* monoclinic YAl3N4 (Cm), Mg on the Y site, at the defect's most favorable μ limit: r2SCAN with HSE06 band edges (remark: Its formation energy is below zero at every Fermi level, so either the crystal takes up this defect in bulk, or a competing phase that would limit it isn't listed) formation energy with Fermi level at valence band top (charge +1) -1.07 eV, formation energy with Fermi level at valence band top (charge 0) -0.48 eV, formation energy with Fermi level at valence band top (charge -1) 0.72 eV
* monoclinic Sr2TaN3 (C2/c), Ta interstitial, at the defect's most favorable μ limit: r2SCAN with HSE06 band edges formation energy with Fermi level at valence band top (charge -1) 6.51 eV
* rhombohedral ZnAlAsSe (R3m), As vacancy, at the defect's most favorable μ limit: r2SCAN with HSE06 band edges (remark: further charges may be stable) formation energy with Fermi level in mid gap 3.29 eV
* orthorhombic perovskite yttrium scandate, hole trapped by its own lattice distortion: r2SCAN trapping energy 0.47 eV, level above valence band 1.83 eV, distortion energy 1.36 eV
* orthorhombic iron disulphide: r2SCAN with HSE06 band edges p type limit above valence band -0.52 eV, n type limit below conduction band 0.12 eV
* orthorhombic ordered Ba0.5Ca0.5Ga2O4 (Imm2), Ca antisite on the Ba site: r2SCAN with HSE06 band edges zero phonon line (electron capture at charge +1) 3.71 eV, relaxation energy (electron capture at charge +1) 1.60 eV, mean phonon energy (electron capture at charge +1) 49 meV, lower bound on the Huang Rhys factor (electron capture at charge +1) 32.3, classical barrier to nonradiative capture (electron capture at charge +1) 0.70 eV, emission peak if radiative (electron capture at charge +1) 2.11 eV
* zinc blende gallium(III) phosphide (F-43m), Te–N complex (Te(P)–N(P)): r2SCAN lowest energy found relative to the nearest pair (charge +1, 5.45 Å apart) 0.04 eV
* orthorhombic BaSn2O3 (Pca21): r2SCAN+rVV10 energy above hull 140 meV/atom, cohesive energy 4.94 eV/atom, density 5.97 g/cm³, formation energy with spin-orbit coupling -1.986 eV/atom